Simulation summary

Formula; Symmetry; Functional; Worst-axis ρ_0λ [×10⁻¹⁶ Ω m²]
La6Sn2Te3Se; C2/m; r2SCAN+rVV10; 33.1